Relaxed structures from a DFT study of Te on P's site at the In core of the 30° Shockley partial in InP (F-43m)

They can include metastable forms and reference structures, such as a clean host or a free molecule. Learned potentials proposed many of the starting structures, and made any amorphous part.

The defect in the dipole's cell (In288P287Te, charge +1), relaxed in r2SCAN:
576
Lattice="22.3452 -20.4671 0.9988 21.172 20.4671 -0.9253 0 0 16.707" pbc="T T T"
P 12.996 9.791 -0.406
In 27.567 7.216 -0.256
P 27.524 9.774 -0.256
In 29.922 10.643 -0.34
In 15.411 10.653 -0.274
P 17.853 6.348 -0.227
P 25.158 6.361 -0.196
In 20.317 6.928 -0.188
Te 20.287 9.783 -0.21
In 22.986 10.727 -0.202
P 15.452 13.204 -0.249
P 22.723 13.24 -0.163
In 17.864 14.058 -0.172
In 25.143 14.074 -0.198
In 25.224 3.8 -0.135
P 17.963 16.609 -0.079
P 25.141 16.617 -0.113
In 20.387 17.477 -0.055
In 15.852 0.422 0.034
In 22.942 0.398 0.022
P 13.515 -0.489 0.141
In 27.997 -2.982 0.234
In 13.548 -3.043 0.295
P 30.526 -7.227 0.391
P 32.973 -3.739 0.367
In 11.182 -6.57 0.486
In 32.942 -6.316 0.483
P 11.225 -4.054 0.496
P 8.74 -7.283 0.622
In 6.361 -2.991 0.74
In 35.411 -2.921 0.848
P 6.397 -0.432 0.874
In 4.061 0.474 0.995
P 42.964 -0.436 1.101
In 40.569 0.431 1.168
P 4.407 3.007 1.247
P 35.62 -0.392 1.28
In 6.858 3.836 1.307
P 6.92 6.391 1.421
In 35.927 3.888 1.52
P 9.976 -0.638 1.633
P 35.97 6.438 1.559
In 9.355 7.208 1.617
P 11.888 2.92 1.719
P 33.522 3.127 1.69
In 31.153 7.285 1.704
P 31.137 9.832 1.733
In 11.782 10.679 1.664
In 14.296 3.82 1.847
P 14.238 6.38 1.764
P 28.768 6.383 1.829
P 16.598 9.778 1.841
In 28.831 3.821 1.888
P 21.55 6.335 1.944
In 16.661 7.213 1.87
In 23.96 7.205 1.888
P 23.952 9.769 1.923
In 26.364 10.63 1.86
P 19.079 13.249 1.938
P 26.314 13.186 1.877
P 31.264 -0.453 1.978
P 19.182 2.965 1.954
P 26.431 2.964 1.959
In 21.609 3.771 1.987
In 21.518 14.057 1.955
P 21.567 16.61 2.03
In 23.98 17.478 2.006
P 24.177 -0.449 2.109
In 12.244 0.408 2.144
In 19.345 0.412 2.135
In 26.578 0.408 2.071
In 18.928 10.733 2.117
P 16.943 -0.433 2.186
P 19.531 -17.479 2.299
In 21.936 -16.615 2.251
P 22.006 -14.059 2.336
In 24.42 -13.21 2.342
In 21.995 -6.396 2.34
P 21.929 -3.841 2.263
In 17.102 -2.988 2.3
In 24.343 -3 2.27
In 33.508 0.661 2.333
In 17.201 -13.192 2.399
P 24.444 -10.652 2.372
P 17.203 -10.638 2.428
In 19.611 -9.795 2.377
In 26.862 -9.807 2.417
P 19.584 -7.239 2.359
P 26.855 -7.249 2.385
In 14.755 -6.407 2.449
P 14.708 -3.85 2.41
P 29.232 -3.839 2.356
In 31.65 -2.949 2.393
In 29.275 -6.395 2.459
In 9.967 -3.102 2.48
P 31.72 -10.684 2.561
In 12.382 -9.82 2.568
P 12.359 -7.27 2.611
P 34.157 -7.215 2.6
In 7.545 -6.431 2.72
In 36.584 -6.388 2.835
P 7.562 -3.881 2.779
In 7.828 0.434 2.805
P 36.655 -3.833 2.919
In 39.099 -2.997 3.016
P 2.976 -0.433 3.103
P 39.371 -0.453 3.237
In 0.587 0.441 3.163
In 36.979 0.379 3.35
P 8.134 2.932 3.379
P 37.099 2.961 3.572
In 10.589 3.725 3.747
P 10.579 6.309 3.728
In 34.777 7.268 3.666
In 32.382 3.985 3.806
P 32.347 6.514 3.797
In 12.992 7.211 3.837
P 12.977 9.785 3.778
In 29.948 10.659 3.838
In 27.567 7.23 3.92
P 27.55 9.787 3.936
In 15.384 10.644 3.929
P 15.447 13.206 3.933
P 15.522 2.967 3.97
P 30.038 2.966 3.964
In 17.95 3.801 4.03
In 25.226 3.814 4.04
P 17.881 6.364 3.96
P 25.158 6.374 3.983
In 20.292 7.206 4
P 20.298 9.772 4.016
In 22.71 10.652 3.988
P 22.723 13.202 4.023
In 17.858 14.083 4.038
In 25.139 14.059 3.982
In 30.123 0.386 4.106
P 22.826 2.95 4.079
P 17.938 16.627 4.12
P 25.193 16.618 4.063
In 20.365 17.475 4.13
P 27.733 -0.454 4.198
P 20.582 -0.444 4.208
In 15.658 0.419 4.237
In 22.98 0.398 4.193
P 23.131 -17.471 4.338
In 25.551 -16.609 4.343
In 20.72 -2.997 4.347
In 18.317 -16.626 4.396
P 25.628 -14.054 4.435
In 20.796 -13.208 4.43
P 23.207 -7.245 4.436
P 18.318 -3.843 4.381
P 25.564 -3.85 4.378
In 27.983 -2.996 4.419
P 13.219 -0.437 4.37
P 18.389 -14.064 4.474
In 28.051 -13.208 4.501
P 20.812 -10.649 4.463
P 28.088 -10.647 4.517
In 16.005 -9.8 4.527
In 23.226 -9.802 4.457
P 15.977 -7.249 4.52
In 18.379 -6.398 4.45
In 25.626 -6.405 4.462
P 32.989 -3.727 4.541
In 13.477 -2.989 4.477
P 13.606 -10.656 4.624
In 30.512 -9.794 4.629
P 30.53 -7.222 4.567
In 11.121 -6.359 4.673
In 32.945 -6.308 4.659
P 11.06 -3.767 4.69
P 8.738 -7.255 4.799
In 6.439 -2.994 4.909
In 35.452 -2.963 5.021
P 6.74 -0.436 4.997
In 4.296 0.432 5.138
In 33.595 0.654 5.131
P 42.883 -0.437 5.293
In 40.492 0.434 5.372
P 4.445 2.985 5.414
P 35.843 -0.468 5.484
In 6.882 3.819 5.465
P 6.93 6.38 5.585
In 35.953 3.897 5.677
P 35.979 6.445 5.741
In 9.358 7.207 5.786
In 11.774 10.68 5.846
P 11.839 2.886 5.926
P 33.567 3.104 5.863
P 14.224 6.359 5.946
In 31.145 7.296 5.903
P 31.139 9.839 5.919
In 14.269 3.793 6.034
In 28.82 3.827 6.031
P 28.762 6.387 6.003
In 16.646 7.217 6.034
P 16.642 9.779 5.999
In 26.32 10.623 6.02
P 19.19 2.97 6.129
P 26.422 2.966 6.133
In 21.603 3.811 6.147
P 21.53 6.37 6.081
In 23.943 7.217 6.068
P 23.909 9.774 6.061
In 19.061 10.634 6.087
P 19.091 13.192 6.095
P 26.303 13.176 6.061
In 21.505 14.054 6.115
P 31.472 -0.381 6.18
P 21.574 16.609 6.195
In 23.985 17.483 6.16
P 24.152 -0.455 6.305
P 16.968 -0.439 6.282
In 19.363 0.417 6.269
In 26.541 0.41 6.273
In 21.922 -16.613 6.431
P 21.926 -3.843 6.45
P 19.513 -17.477 6.476
P 22 -14.056 6.514
In 24.413 -13.199 6.52
P 24.444 -10.642 6.548
P 19.582 -7.238 6.544
In 21.994 -6.398 6.522
P 14.71 -3.858 6.536
P 29.259 -3.816 6.528
In 17.102 -2.992 6.456
In 24.34 -3.004 6.453
In 17.209 -13.188 6.575
P 17.206 -10.635 6.612
In 19.613 -9.793 6.558
In 26.864 -9.798 6.596
P 26.865 -7.238 6.561
In 14.762 -6.413 6.607
In 29.287 -6.378 6.635
In 31.679 -2.905 6.567
In 12.102 0.401 6.565
P 31.716 -10.686 6.737
In 12.385 -9.825 6.706
P 12.363 -7.276 6.7
P 34.154 -7.215 6.777
In 7.534 -6.449 6.908
In 9.929 -3.102 6.918
In 36.582 -6.393 7.022
P 7.529 -3.903 6.999
P 36.642 -3.838 7.128
In 39.075 -2.975 7.214
P 3.007 -0.425 7.19
In 7.683 0.449 7.231
In 0.611 0.441 7.279
P 39.309 -0.429 7.464
In 36.916 0.461 7.606
P 8.09 2.967 7.581
P 9.932 -0.629 7.743
P 37.099 3.014 7.763
In 34.765 7.281 7.841
In 10.558 3.745 7.942
P 10.57 6.324 7.907
P 12.996 9.792 7.947
In 32.369 3.901 7.954
P 32.357 6.455 7.962
In 12.987 7.219 8.009
In 29.916 10.643 8.014
P 15.553 2.974 8.142
P 30.003 2.998 8.129
P 17.893 6.386 8.126
In 27.554 7.215 8.098
P 20.295 9.775 8.146
P 27.519 9.772 8.098
In 15.42 10.638 8.077
P 15.461 13.197 8.104
In 30.18 0.451 8.21
P 22.814 2.962 8.243
In 17.965 3.831 8.197
In 25.221 3.813 8.218
P 25.145 6.371 8.158
In 20.312 7.218 8.162
In 22.706 10.633 8.151
P 22.702 13.187 8.192
In 25.109 14.04 8.156
In 17.881 14.055 8.182
P 25.132 16.593 8.241
P 27.787 -0.438 8.343
P 17.962 16.609 8.276
In 20.385 17.48 8.299
P 20.535 -0.437 8.393
In 15.858 0.438 8.388
In 22.941 0.405 8.376
P 23.138 -17.472 8.503
In 25.56 -16.612 8.501
In 20.703 -2.99 8.524
P 13.521 -0.481 8.494
In 18.329 -16.614 8.583
P 25.63 -14.056 8.6
In 20.8 -13.204 8.611
P 20.819 -10.647 8.641
In 23.231 -9.799 8.637
P 23.216 -7.242 8.612
In 18.365 -6.392 8.629
In 25.634 -6.4 8.637
P 18.295 -3.834 8.56
P 25.58 -3.844 8.552
In 13.55 -3.037 8.648
In 27.997 -2.982 8.587
P 18.394 -14.056 8.654
In 28.057 -13.221 8.668
P 28.084 -10.657 8.691
In 15.991 -9.795 8.706
P 15.957 -7.238 8.701
P 30.524 -7.227 8.744
P 32.972 -3.738 8.72
P 13.582 -10.629 8.801
In 30.504 -9.799 8.804
In 11.182 -6.568 8.839
In 32.94 -6.315 8.836
P 11.227 -4.052 8.849
P 8.741 -7.283 8.975
In 6.349 -3.003 9.094
In 35.408 -2.919 9.201
P 6.395 -0.441 9.227
In 4.061 0.472 9.349
P 42.963 -0.434 9.455
In 40.569 0.436 9.521
P 35.618 -0.39 9.634
P 4.407 3.005 9.601
In 6.857 3.835 9.66
P 6.918 6.39 9.775
In 35.926 3.889 9.873
P 35.971 6.439 9.913
P 9.976 -0.638 9.986
P 33.522 3.128 10.044
In 9.354 7.208 9.969
In 11.775 10.679 10.009
P 11.89 2.921 10.071
P 14.239 6.383 10.115
In 31.152 7.284 10.056
P 31.141 9.831 10.081
In 14.299 3.824 10.195
In 28.832 3.82 10.24
P 28.767 6.382 10.178
In 16.658 7.23 10.196
In 23.94 7.219 10.246
P 16.646 9.789 10.173
P 23.91 9.777 10.236
In 19.064 10.641 10.199
In 26.321 10.628 10.19
P 26.31 13.183 10.228
P 31.264 -0.453 10.332
P 19.183 2.971 10.305
P 26.431 2.965 10.308
In 21.597 3.811 10.318
P 21.528 6.371 10.256
P 19.088 13.198 10.271
In 21.503 14.055 10.281
In 26.579 0.409 10.423
P 21.566 16.608 10.382
In 23.979 17.474 10.354
P 24.18 -0.452 10.457
P 16.945 -0.429 10.538
In 12.245 0.409 10.497
In 19.346 0.418 10.486
In 21.937 -16.615 10.605
P 21.93 -3.841 10.616
In 24.344 -3.002 10.621
P 19.531 -17.475 10.653
P 22.006 -14.059 10.69
In 24.42 -13.209 10.696
P 24.443 -10.651 10.727
In 19.612 -9.794 10.73
P 19.584 -7.239 10.712
P 26.855 -7.249 10.739
In 21.996 -6.396 10.693
P 29.232 -3.839 10.709
In 17.103 -2.984 10.653
In 31.65 -2.949 10.746
In 33.507 0.662 10.687
In 17.202 -13.192 10.752
P 17.205 -10.638 10.782
In 26.861 -9.807 10.772
In 14.756 -6.405 10.802
In 29.274 -6.395 10.813
P 14.709 -3.848 10.763
In 9.965 -3.102 10.832
P 31.715 -10.685 10.912
In 12.385 -9.82 10.92
P 12.36 -7.269 10.964
P 34.156 -7.214 10.951
In 7.54 -6.434 11.07
P 7.561 -3.883 11.131
In 36.586 -6.388 11.176
In 7.827 0.431 11.156
P 36.654 -3.832 11.27
In 39.095 -2.988 11.362
P 2.976 -0.436 11.456
In 0.588 0.441 11.516
P 39.369 -0.446 11.588
In 36.976 0.382 11.703
P 8.134 2.931 11.731
P 37.098 2.964 11.926
In 34.777 7.269 12.019
In 10.588 3.725 12.097
P 10.579 6.309 12.081
P 32.347 6.514 12.149
P 12.976 9.785 12.117
In 32.382 3.986 12.16
In 12.991 7.211 12.183
In 15.383 10.646 12.225
In 29.947 10.659 12.18
P 15.522 2.967 12.322
P 30.037 2.966 12.317
P 17.881 6.365 12.295
P 25.157 6.374 12.328
In 20.293 7.206 12.328
In 27.566 7.229 12.268
P 20.299 9.772 12.273
P 27.548 9.787 12.256
In 22.711 10.653 12.316
P 15.447 13.207 12.277
In 17.859 14.086 12.337
In 25.139 14.06 12.329
P 22.826 2.948 12.4
In 17.95 3.802 12.377
In 25.225 3.813 12.388
P 22.723 13.203 12.357
P 25.193 16.618 12.414
P 27.733 -0.454 12.55
In 22.981 0.397 12.536
In 30.123 0.386 12.46
P 17.938 16.629 12.458
In 20.365 17.476 12.477
P 20.582 -0.444 12.559
In 15.658 0.419 12.589
P 23.132 -17.471 12.691
In 25.551 -16.609 12.696
P 18.318 -3.844 12.733
P 25.565 -3.85 12.731
In 20.721 -2.997 12.699
P 13.219 -0.437 12.723
In 18.317 -16.625 12.751
P 18.389 -14.063 12.828
P 25.628 -14.054 12.789
In 20.796 -13.208 12.784
P 20.813 -10.649 12.818
In 23.226 -9.802 12.811
P 23.207 -7.244 12.79
In 18.379 -6.398 12.803
In 25.626 -6.405 12.816
In 13.478 -2.989 12.83
In 27.983 -2.997 12.772
In 28.051 -13.207 12.855
P 28.088 -10.646 12.871
In 16.005 -9.8 12.881
P 15.977 -7.249 12.873
P 30.53 -7.222 12.921
P 32.988 -3.727 12.895
P 13.605 -10.655 12.977
In 30.512 -9.794 12.983
In 11.121 -6.359 13.025
In 32.945 -6.308 13.01
P 11.059 -3.767 13.042
P 8.738 -7.256 13.149
In 6.439 -2.994 13.261
In 35.452 -2.962 13.371
P 6.74 -0.436 13.351
In 4.296 0.432 13.489
In 33.595 0.655 13.485
P 42.883 -0.437 13.645
In 40.492 0.434 13.725
P 35.842 -0.468 13.837
P 4.446 2.985 13.767
In 6.883 3.82 13.817
P 6.931 6.381 13.938
In 35.953 3.897 14.032
P 35.979 6.445 14.096
In 9.36 7.208 14.139
P 33.566 3.105 14.217
In 11.782 10.68 14.192
In 18.924 10.729 14.166
P 11.836 2.885 14.278
P 14.222 6.357 14.297
In 31.146 7.296 14.254
P 16.585 9.77 14.331
P 31.134 9.84 14.266
In 26.362 10.624 14.35
In 14.265 3.789 14.382
In 28.819 3.826 14.384
P 21.55 6.334 14.395
P 28.762 6.388 14.352
In 16.648 7.201 14.36
In 23.961 7.202 14.425
P 23.95 9.766 14.374
P 19.082 13.24 14.427
P 26.308 13.178 14.411
In 21.52 14.056 14.441
P 31.471 -0.381 14.535
P 19.189 2.965 14.479
P 26.421 2.964 14.482
In 21.615 3.771 14.478
P 21.574 16.609 14.546
In 23.986 17.487 14.508
P 16.966 -0.443 14.634
In 19.362 0.41 14.62
In 26.54 0.408 14.624
P 24.15 -0.453 14.654
P 19.513 -17.477 14.83
In 21.922 -16.613 14.784
P 21.925 -3.843 14.803
In 17.102 -2.996 14.808
In 24.339 -3.004 14.805
P 22 -14.056 14.867
In 17.208 -13.188 14.929
In 24.413 -13.198 14.874
P 24.445 -10.642 14.902
In 19.612 -9.793 14.911
P 19.582 -7.238 14.897
P 26.865 -7.237 14.915
In 21.993 -6.398 14.875
P 14.709 -3.86 14.889
P 29.259 -3.815 14.883
In 31.679 -2.905 14.922
In 12.101 0.4 14.918
P 17.205 -10.635 14.966
In 26.865 -9.797 14.95
In 14.761 -6.415 14.96
In 29.287 -6.377 14.989
P 31.722 -10.685 15.089
In 12.382 -9.825 15.057
P 12.362 -7.277 15.053
P 34.154 -7.215 15.128
In 7.539 -6.446 15.258
In 9.931 -3.101 15.271
In 36.581 -6.391 15.363
P 7.53 -3.901 15.352
P 36.643 -3.838 15.479
P 3.006 -0.422 15.543
In 39.077 -2.981 15.56
In 0.61 0.442 15.632
In 7.684 0.452 15.583
P 39.311 -0.434 15.816
P 8.091 2.97 15.934
In 36.917 0.459 15.959
P 9.931 -0.628 16.097
P 37.1 3.011 16.116
In 34.764 7.281 16.195
In 10.559 3.746 16.295
In 32.367 3.902 16.308
P 10.573 6.325 16.261
P 32.355 6.457 16.316
In 12.99 7.218 16.364
P 15.533 2.954 16.495
P 30.001 2.999 16.482
In 30.179 0.451 16.564
P 22.814 2.955 16.597
In 17.943 3.787 16.551
P 20.534 -0.439 16.747
P 27.785 -0.437 16.697
P 23.139 -17.472 16.856
In 18.33 -16.616 16.937
In 25.56 -16.612 16.854
P 18.294 -3.836 16.914
P 25.578 -3.841 16.906
In 20.702 -2.992 16.878
P 18.393 -14.057 17.008
P 25.631 -14.056 16.954
In 20.8 -13.204 16.964
In 28.058 -13.22 17.021
P 28.088 -10.656 17.045
P 20.819 -10.647 16.995
In 23.231 -9.799 16.99
P 23.215 -7.242 16.966
In 18.364 -6.393 16.983
In 25.633 -6.398 16.991
In 15.988 -9.796 17.059
P 15.956 -7.239 17.055
P 13.578 -10.629 17.155
In 30.51 -9.799 17.158
